Computed values

| compound | space group | system | functional | remark | result |
|---|---|---|---|---|---|
| diffusion of the pair of substitutional Si and a vacancy on Ru sites along the Σ5 (210)[001] symmetric tilt grain boundary in CsCl-type RuAl | - | - | r²SCAN | not checked against measurements; a path might leave an antisite behind | migration activation energy Ea,m parallel to [12̄0] 5.62 eV; lowest activation energy for migration along the boundary minus that in the bulk -0.32 eV; migration barrier in the easiest direction minus the bulk's, plus the segregation energy -3.18 eV |
| tantalum hemicarbide (Ta₂C) | P3̄m1 | osmium diffusing interstitially | RPBE on r2SCAN geometries | not checked against measurements; a lower, disordered structure isn't counted | migration barrier within the (001) plane 2.56 eV; Em (3D) 2.86 eV; formation energy of the highest transition state for Os migration, referenced to bulk Os 9.41 eV |
| tungsten carbide (WC) | P6̄m2 | gold diffusing interstitially | RPBE on r2SCAN geometries | not checked against measurements | migration barrier within the (001) plane 2.40 eV; upper bound on the barrier to 3D long-range migration, Em 4.15 eV; formation energy of the highest transition state for Au migration, referenced to bulk Au 15.56 eV; ΔE (true interstitial − most stable form, on a host atom's site) 1.01 eV; direct interstitial hopping barrier (no intermediate substitutional configuration) 4.55 eV |
| trinickel silicide (Ni₃Si) | Pm3̄m | vacancy-mediated iridium diffusion, on Ni's site, paired with a vacancy of Ni | optB86b-vdW on r2SCAN geometries | not checked against measurements; activation energies built on it missed their lab check | Em (3D) 1.22 eV; highest transition-state energy among the impurity hops, referenced to the ground-state impurity–vacancy complex 1.22 eV |
| magnesium oxide (MgO) | - | beryllium diffusing interstitially, path: the lowest for long-range travel, charge +2 | HSE | not checked against measurements | migration barrier 2.28 eV; ΔVm (> 0 if the migration barrier rises under compression) 5.0 Å^3; minimum ∂Em/∂ε_biax over orientations, (001) plane, tensile strain positive -258 meV/%; dE_m/dε for in-plane biaxial strain, (001) plane (ε > 0 in tension, max. over orientations) 22 meV/%; (∂Em/∂ε)_min over orientations, uniaxial stress along [110], tension positive -196 meV/%; largest (most positive) strain coefficient of the migration energy among orientations, under uniaxial tension along [110] 11 meV/% |
| diffusion of the interstitial N in bulk C54 TiSi2 | - | - | r2SCAN+rVV10 | the same calculation in r2SCAN missed its lab check | migration energy 0.95 eV |
| titanium nitride (TiN) | Fm3̄m | vacancy-mediated cadmium diffusion, on Ti's site, paired with a vacancy of Ti | optB86b-vdW on r2SCAN geometries | not checked against measurements; activation energies built on it missed their lab check | Em (3D) 3.56 eV; highest transition-state energy among the impurity hops, referenced to the ground-state impurity–vacancy complex 1.19 eV |
| HfN | Fm-3m | V migration by the vacancy mechanism, on Hf's site, paired with a vacancy of Hf | r²SCAN | not checked against measurements; activation energies built on it missed their lab check | Em (3D) 4.10 eV; highest transition-state energy among the impurity hops, referenced to the ground-state impurity–vacancy complex 3.38 eV |
| zinc oxide (ZnO) | - | sulfur diffusing interstitially, path: the lowest for long-range travel, charge 0 | r²SCAN | not checked against measurements | migration barrier 0.79 eV |
| tantalum (Ta) | P4₂/mnm | palladium diffusing interstitially | PBEsol on r2SCAN geometries | not checked against measurements; activation energies built on it missed their lab check | Em (3D) 1.10 eV |
| tantalum diboride (TaB₂) | P6/mmm | vacancy-mediated manganese diffusion, on Ta's site, paired with a vacancy of Ta | r²SCAN | not checked against measurements; the ideal crystal is unstable in this method; an upper bound; activation energies built on it missed their lab check | migration barrier within the (001) plane 5.46 eV; upper bound on the barrier to 3D long-range migration, Em 7.90 eV; highest transition-state energy among the impurity hops, referenced to the ground-state impurity–vacancy complex 1.95 eV |
| zirconium diboride (ZrB₂) | P6/mmm | vacancy-mediated gallium diffusion, on Zr's site, paired with a vacancy of Zr | r²SCAN | not checked against measurements; activation energies built on it missed their lab check | migration barrier within the (001) plane 4.72 eV; upper bound on the barrier to 3D long-range migration, Em 8.67 eV; highest transition-state energy among the impurity hops, referenced to the ground-state impurity–vacancy complex 4.72 eV |